- hafnon (hafnium silicate), substitutional titanium on the hafnium site paired with an oxygen vacancy, charge -1, spin 1/2, about Cs symmetry, nucleus: O with 1 Si at 1.68 Å and 2 Hf at 2.13 to 2.21 Å, 4.47 Å from the atom with the most spin: PBEsol on HSE06 geometries isotropic ¹⁷O hyperfine coupling a 3.13 MHz, axial ¹⁷O hyperfine coupling b (A∥ = a + 2b) 0.51 MHz, quadrupole coupling eQVzz/h of ¹⁷O -2.38 MHz, net spin on the atom (in its Voronoi cell) -0.004 electrons
- initially bare Si(100), with buckled dimers (p(2×2)), after adding 13.5 F per nm², one impact of a neutral 25 eV Ne atom, incident along the normal, aimed at a point 0.1 Å from the highest Si atom, on a line that passes 1.30 Å from F 0.8 Å above the top and 1.50 Å from F 0.6 Å above the top, slab at 0 K, depths below the host's highest atom, negative above it: r²SCAN molecular dynamics (remark: one trajectory, not a mean) kinetic energy of the slab (at 0.8 fs) 0.00 eV, kinetic energy of the slab (at 5 fs) 0.00 eV, kinetic energy of the slab (at 9.3 fs) 0.05 eV, kinetic energy of the slab (at 14.1 fs) 1.51 eV, kinetic energy of the slab (at 17.6 fs) 6.89 eV, kinetic energy of the slab (at 24.9 fs) 11.92 eV
- NiSi2 (nickel disilicide) [Fm-3m], substitutional tungsten on the nickel site, element-rich limits at μi = μi(pure element) or where a vacancy formation energy reaches zero, other compounds neglected: RPBE on r²SCAN geometries (remark: not checked against measurements) solution energy (Ni-rich, W from bulk W) 2.10 eV, solution energy (Si-rich, W from bulk W) 1.16 eV
- 3/4-ML Cl-covered GaN(0001) (ML = one Cl per top Ga), etch step *GaCl + HF(g) → *GaCl-F + H (on 1 N) (HF splitting its H-F bond), site with one Ga atom initially bonded to three N (1.94, 1.95, 1.97 Å) and one Cl (2.17 Å), 1.05 nm² surface cell: r²SCAN+rVV10 (remark: the polar slab has an unscreened field; the saddle covers only a later part of the step) Ga-F distance at the transition state (a bond that the reaction forms) 1.87 Å, F-H distance at the transition state (a bond that the reaction breaks) 1.18 Å, lower bound on the transition state's imaginary frequency 822 cm-1